First-principles data

Formula, Symmetry, System, Functional, Surface formation energy [J/m^2]
K3LaBr6, R-3, "(11-20) surface, 16.5 Å film", PBEsol, 0.2
tetragonal Cd2SnGeAs4(100), "I-42m, no. 121", film 5.9 angstroms in thickness, PET-OMat-S (machine-learned potential), 0.5